Calculated properties

SCAN run on SnTi3C2Se2 (space group P3m1), at 2 GPa finished: D(E) averaged from about 0.2 eV below to about 0.2 eV above EF = 0.368 states/eV per atom
vdW-DF3-opt2 run on rhombohedral PtAs₂O₂ (space group R3̄m, No. 166) (remark: doubtful) finished: D(E) averaged from about 0.2 eV below to about 0.2 eV above EF = 0.357 states/eV per atom
LDA (VWN) run on tetragonal Sc₄Sb₂PSe (space group P4/mmm, No. 123) finished: D(E) averaged from about 0.2 eV below to about 0.2 eV above EF = 0.295 states/eV per atom
GGA-PBEsol run on tetragonal MnAuLi (space group I4mm, No. 107), keeping the MnAuAg lattice finished: D(E) averaged from about 0.2 eV below to about 0.2 eV above EF = 0.390 states/eV per atom, mean magnitude of the group velocity on the Fermi surface = 5.749 10⁵ m/s, spin polarisation near the Fermi level = -23.70 %, largest single-site spin moment (m_max) = 3.917 Bohr magnetons, volumetric magnetocrystalline anisotropy Kmc (positive for easy axis, negative for easy plane) = -0.213 MJ/m³, atomic orbital magnetic moment (most magnetic element) = -0.002 Bohr magnetons
GGA-PBEsol run on tetragonal Hf₂Ti₃CN₄ (space group I4mm, No. 107), -2% (110) biaxial strain finished: D(E) averaged from about 0.2 eV below to about 0.2 eV above EF = 0.337 states/eV per atom, ΔE vs. the undeformed cell = 18.61 meV atom⁻¹, mean in-plane stress σ∥ (positive = tensile) = -14.67 GPa
HSE06 hybrid DFT run on CdCo2AsP (space group I4mm) finished: D(E) averaged from about 0.2 eV below to about 0.2 eV above EF = 0.232 states/eV per atom, spin polarisation near the Fermi level = 29.47 %, largest single-site spin moment (m_max) = 0.943 Bohr magnetons
GGA-PBEsol run on tetragonal V₃NbFe₂ (space group P4/mmm, No. 123) finished: D(E) averaged from about 0.2 eV below to about 0.2 eV above EF = 1.291 states/eV per atom, spin polarisation near the Fermi level = 33.34 %, largest single-site spin moment (m_max) = 0.923 Bohr magnetons
vdW-DF-cx run on orthorhombic FeHf₂Si₂ (space group Immm, No. 71) finished: D(E) averaged from about 0.2 eV below to about 0.2 eV above EF = 0.605 states/eV per atom